Calculated properties

underdense amorphous InGaZnO₄ of density 5.53 g/cm³, O atom (bonded to 1 In, 1 Ga and 1 Zn; 3.11 Å from the defect) at an O vacancy holding one H (charge -1; as H on metal; the missing O was bonded to 1 In, 1 Ga and 2 Zn; nearest metals Ga at 1.9 Å, Zn at 2.0 Å, In at 2.2 Å, Zn at 2.7 Å and Ga at 3.5 Å) by HSE06 on r²SCAN geometries (remark: such values missed their lab check; a learned potential made the glass; it may ionize in a larger cell; metals trap two of the electrons, and in HSE06 such forms are almost never as stable as charge +1) -> quadrupole coupling C_Q of ¹⁷O 5.39 MHz